DFT results

Formula & Symmetry & Case & Method & Remark & Result \\
\hline
rhombohedral KNbO3 & R3m & S substituting for O, 1 in 21 & r²SCAN & - & c 7.097 Å; mean distance between the dopant and its 2 nearest neighbours 2.407 Å; per-atom volume change ΔV/V$_0$ 4.810 % \\
SrBi2TiO6 & R3 & N substituting for O (2-fold site), 16.7% N & r²SCAN & - & c 15.31 Å; mean nearest-neighbor distance d$_{NN}$ of the dopant site 1.959 Å; per-atom volume change ΔV/V$_0$ -0.893 % \\
tetragonal TiSn$_2$O$_4$ & P4$_2$/mbc, tetragonal & Ge$_{O}$ (next to 1 Sn and 2 Ti), 1 in 16 & HSE06 & - & c 6.028 Å; mean distance between the dopant and its 3 nearest neighbours 2.710 Å; per-atom volume change ΔV/V$_0$ 6.055 % \\
orthorhombic Ni$_2$V$_3$ & Fmmm, orthorhombic & - & r²SCAN & - & c 19.14 Å; mass density 7.507 g cm⁻³; mean nearest-neighbour (NN) spacing 2.500 Å; average distance d$_{avg}$ from Ni to the 12 nearest atoms 2.551 Å \\
tetragonal CrPO$_5$ & P4/n, tetragonal & - & r2SCAN+rVV10 & doubtful & c 4.433 Å \\
hexagonal InCaGe & P6$_3$/mmc, hexagonal & Ta$_{Ca}$ (next to 6 Ge), 25% Ta & r²SCAN & doubtful & c 16.22 Å \\
tetragonal InAu$_{12}$Mg$_3$ & P4/mmm, tetragonal & Ga$_{Au}$ (site 4 of 5), 1 in 24 & r²SCAN & - & c 16.69 Å; mean distance between the dopant and its 12 nearest neighbours 2.893 Å; per-atom volume change ΔV/V$_0$ -0.144 % \\
CuO & P42/mmc & Pb substituting for Cu, 25% Pb & r²SCAN & - & c 5.264 Å; mean distance between the dopant and its 4 nearest neighbours 2.447 Å; per-atom volume change ΔV/V$_0$ 19.83 % \\
trigonal Al$_5$Ag & P3m1, trigonal & In$_{Al}$ (site 6 of 10), 1 in 40 & r²SCAN & doubtful & c 27.63 Å \\
orthorhombic SnZrSe$_4$ & Pmn2$_1$, orthorhombic & Ta$_{Zr}$, 1 in 4 & r2SCAN+D3(BJ) & doubtful & c 12.41 Å \\
hexagonal InZr$_2$N & P6$_3$/mmc, hexagonal & Cd$_{In}$, 1 in 8 & r²SCAN & doubtful: the k-mesh, or the interpolation on it, may be too coarse & c 14.90 Å; mean distance between the dopant and its 12 nearest neighbours 3.209 Å; per-atom volume change ΔV/V$_0$ 0.089 % \\
triclinic SnSi$_4$Ge$_4$C & P1, triclinic & - & PBEsol & - & c 10.19 Å; mass density 4.480 g cm⁻³; mean nearest-neighbour (NN) spacing 2.233 Å; mean Sn NN distance 2.226 Å \\
orthorhombic GaSnInTe$_3$ & Fmm2, orthorhombic & - & r²SCAN & - & c 18.59 Å; mass density 6.450 g cm⁻³; mean nearest-neighbour (NN) spacing 3.038 Å; average distance d$_{avg}$ from Sn to the 5 nearest atoms 3.074 Å \\
rhombohedral B$_{13}$C$_2$ & R$\bar{3}$m, rhombohedral & N$_{B}$ (next to 6 B), 7.69% N & r²SCAN & doubtful & c 11.93 Å; per-atom volume change ΔV/V$_0$ -3.945 % \\
tetragonal Fe$_2$Ba$_3$O$_5$Te & P4/mmm, tetragonal & N$_{O}$ (site 2 of 2), 1 in 15 & r²SCAN & not the ground state & c 12.20 Å; mean distance between the dopant and its 2 nearest neighbours 1.913 Å; per-atom volume change ΔV/V$_0$ 0.463 % \\
rhombohedral NiIrSr$_2$ & R3m, rhombohedral & Pd$_{Ir}$, 1 in 7 & r²SCAN & doubtful: two programs disagree under PBEsol & c 24.32 Å \\